Computed values

| Compound | Case | Theory | Remark | log10 of the Eyring rate constant per bond (s⁻¹) at 80 °C and 1 M etchant |
|---|---|---|---|---|
| the aqueous cleavage of the Si-N bond of Si(NH2)2(OH)-NHSiH3 (a cluster model of silicon nitride) by acetic acid | 3 further explicit waters, etchant at 1 mol/L, associative path | ωB97M-V/C-PCM//B3LYP-D4 | this method missed its lab check; the change with temperature is unreliable; probably overstates the barrier, as another protonated group would leave first; ωB97M-V's Si-N barriers are far below those from measured etch rates | 3.4 |